First-principles data

PET-OMat-S (machine-learned potential) predicts that Ca₃LaSrBa (I4/mmm) has a polycrystalline shear wave velocity of 1.664 km/s and a θD from elastic constants of 153.7 K.